Task: estimate the r²SCAN+rVV10 with HSE06 band edges result for Fm-3m Cs2TeBr6(100) on I4mm BaSrTi2O6(110) [perovskite (100)].
Answer: valence offset (film less substrate) 2.24 eV and conduction offset (film less substrate) 1.37 eV

Q: What does r²SCAN+rVV10 with HSE06 band edges give for SrO (100) on top of Bi2O2Te (112)?
A: The valence offset (film less substrate) is -1.84 eV.

Q: What does r²SCAN+rVV10 with HSE06 band edges give for ScAlO3 (001) on top of InAs (110)?
A: The valence offset (film less substrate) is -2.86 eV and the conduction offset (film less substrate) is 3.38 eV.

Task: estimate the r²SCAN+rVV10 with HSE06 band edges result for tetragonal HfO2 (100) on top of FeGa3 (101).
Answer: valence offset (film less substrate) -3.73 eV and conduction offset (film less substrate) 1.66 eV

Task: estimate the r²SCAN+rVV10 with HSE06 band edges result for I4/mmm SnF4(001) on I41/amd YPO4(110).
Answer: valence offset (film less substrate) -1.76 eV and conduction offset (film less substrate) -4.09 eV

Q: What does r²SCAN+rVV10 with HSE06 band edges give for La2Si2O7 (011) on top of SiGe (110)?
A: The valence offset (film less substrate) is -2.38 eV and the conduction offset (film less substrate) is 3.56 eV.

Task: estimate the r²SCAN+rVV10 with dielectric-dependent hybrid r²SCAN band edges result for cubic ZnS (100) on top of ZnGeP2 (100), lattice match 2 (remark: not checked against measurements).
Answer: valence offset (film less substrate) -1.08 eV and conduction offset (film less substrate) 1.01 eV

Q: What does r²SCAN+rVV10 with HSE06 band edges give for SnO2 (110) on top of BaTe3 (100)?
A: The valence offset (film less substrate) is -2.27 eV and the conduction offset (film less substrate) is -0.80 eV.

Task: estimate the r²SCAN+rVV10 with HSE06 band edges result for cubic La2O3 (110) on top of InP (110).
Answer: valence offset (film less substrate) -2.24 eV and conduction offset (film less substrate) 1.28 eV

Task: estimate the r²SCAN+rVV10 with HSE06 band edges result for BaSe3 (001) on top of SrTe (100).
Answer: valence offset (film less substrate) -1.16 eV and conduction offset (film less substrate) -1.50 eV

Q: What does r²SCAN+rVV10 with HSE06 band edges give for Ag2SO4 (001) on top of LaOBr (001)?
A: The valence offset (film less substrate) is 0.70 eV and the conduction offset (film less substrate) is -1.16 eV.

Q: What does r²SCAN+rVV10 with HSE06 band edges give for ZnSiAs2 (110) on top of Au2O3 (010)?
A: The valence offset (film less substrate) is 1.30 eV and the conduction offset (film less substrate) is 0.49 eV.